Q: What does r2SCAN give for a neutral Sn vacancy (V_Sn) in orthorhombic HfSn2GeO8 (Cmmm) (calculated in a cell of 24 atoms)?
A: The maximum site-projected spin moment is 0.727 Bohr magnetons.

Q: What does optB86b-vdW give for cubic rhodium nickel germanide RhNiGe (F-43m)?
A: The calculated band gap Eg is 0.00 eV.

Task: estimate the DD-r2SCANH result for rhombohedral Cs2K2CdAsP (R3m).
Answer: calculated band gap Eg 1.74 eV

Task: estimate the AM05 result for tetragonal CaRuAsF (100) (P4/nmm) (slab thickness = 12.1 Å).
Answer: calculated band gap Eg 0.00 eV